DFT results

compound; space group; system; experimental value; theory; remark; result
WSSe; P-3m1, no. 164; -; -; PBE+D3(BJ); -; frequency of the lowest Γ-point optical mode (negative values denote imaginary frequencies) 27.78 cm⁻¹
W2MoSi6; C222, no. 21; -; -; r2SCAN meta-GGA; -; frequency of the lowest Γ-point optical mode (negative values denote imaginary frequencies) 162.0 cm⁻¹
CaZnC2O6; R-3, no. 148; -; refractive index 1.55 (minrecordite, at 589 nm, along c); r2SCAN+D3(BJ)-ATM; -; "frequency of the lowest Γ-point optical mode (negative values denote imaginary frequencies) 130.3 cm⁻¹; ε∞ (isotropic average) 2.912; static refractive index n(0) averaged over directions 1.706; birefringence n∥ − n⊥ relative to the optic axis -0.200"
CdCo3O4; Pm-3m; -; -; PET-OMat-S (machine-learned potential); not the ground state; frequency of the lowest Γ-point optical mode (negative values denote imaginary frequencies) 98.44 cm⁻¹
BaCdBiF; P4/nmm; -1% uniaxial strain along [001]; -; GGA-PBE; -; frequency of the lowest Γ-point optical mode (negative values denote imaginary frequencies) 16.34 cm⁻¹
GeSnO4; Cmmm; -; -; GGA-PBE; -; frequency of the lowest Γ-point optical mode (negative values denote imaginary frequencies) 120.0 cm⁻¹
ordered W0.5Mo0.5Se2; P-6m2, no. 187; -; -; PBE+D3(BJ); -; "frequency of the lowest Γ-point optical mode (negative values denote imaginary frequencies) 28.47 cm⁻¹; ε∞ (isotropic average) 13.73; static refractive index n(0) averaged over directions 3.705"
AuGa8Sb; C222, no. 21; -; -; PET-OMat-S (machine-learned potential); -; frequency of the lowest Γ-point optical mode (negative values denote imaginary frequencies) 25.70 cm⁻¹
Ru3ZnN; Pm-3m, no. 221; -; -; PET-OMat-S (machine-learned potential); -; frequency of the lowest Γ-point optical mode (negative values denote imaginary frequencies) 51.90 cm⁻¹
CuCaAlAs2; Pmmm, no. 47; -; -; PET-OMat-S (machine-learned potential); -; frequency of the lowest Γ-point optical mode (negative values denote imaginary frequencies) -116.1 cm⁻¹
HfZrO4; P-4m2; at 2 GPa; -; PET-OMat-S (machine-learned potential); -; frequency of the lowest Γ-point optical mode (negative values denote imaginary frequencies) 84.06 cm⁻¹
cubic calcium titanium trioxide; -; at 6 GPa; -; GGA-PBE; -; frequency of the lowest Γ-point optical mode (negative values denote imaginary frequencies) -123.0 cm⁻¹
rock-salt calcium monosulfide; -; -1.5% biaxial strain in the (001) plane; -; GGA-PBE; -; "frequency of the lowest Γ-point optical mode (negative values denote imaginary frequencies) 202.3 cm⁻¹; ε∞ (isotropic average) 5.081; static refractive index n(0) averaged over directions 2.254; birefringence n∥ − n⊥ relative to the optic axis -0.013"
ordered CdS0.8Se0.2; Cm, no. 8; -; -; Stillinger-Weber (force field); -; frequency of the lowest Γ-point optical mode (negative values denote imaginary frequencies) 88.29 cm⁻¹
TiAgAl2; P4/mmm, no. 123; at 4.5 GPa; -; EAM (force field); doubtful: it relaxed to a cell whose proportions differ from the given one's by over 8%; frequency of the lowest Γ-point optical mode (negative values denote imaginary frequencies) 133.1 cm⁻¹
VNbCN; P3m1, no. 156; -; -; PET-OMat-S (machine-learned potential); -; frequency of the lowest Γ-point optical mode (negative values denote imaginary frequencies) 187.4 cm⁻¹
In2AlN3; P-3m1; -; -; GGA-PBE; -; frequency of the lowest Γ-point optical mode (negative values denote imaginary frequencies) 108.5 cm⁻¹
In2SbI; P63mc; -1% biaxial strain in the (0001) plane; -; PBE+D3(BJ); -; frequency of the lowest Γ-point optical mode (negative values denote imaginary frequencies) 14.38 cm⁻¹
Al2PSb; R3m; +0.5% biaxial strain in the (0001) plane; -; DFT-LDA; -; frequency of the lowest Γ-point optical mode (negative values denote imaginary frequencies) 75.09 cm⁻¹
Bi2SbTe3; P-3m1, no. 164; -; -; GGA-PBEsol; -; frequency of the lowest Γ-point optical mode (negative values denote imaginary frequencies) 56.59 cm⁻¹
CaCd2As2; P-3m1, no. 164; -; -; WC; -; frequency of the lowest Γ-point optical mode (negative values denote imaginary frequencies) 65.67 cm⁻¹
ordered Ga0.25Al0.75As; Amm2, no. 38; +2.4% biaxial strain in the (100) plane; -; GGA-PBEsol; -; frequency of the lowest Γ-point optical mode (negative values denote imaginary frequencies) 65.51 cm⁻¹
Ga2AlPAs2; I-4m2, no. 119; -; -; GFN1-xTB (tight binding); -; frequency of the lowest Γ-point optical mode (negative values denote imaginary frequencies) 60.21 cm⁻¹
GaBSb2; P-4m2, no. 115; -; -; GGA-PBE; -; frequency of the lowest Γ-point optical mode (negative values denote imaginary frequencies) 70.51 cm⁻¹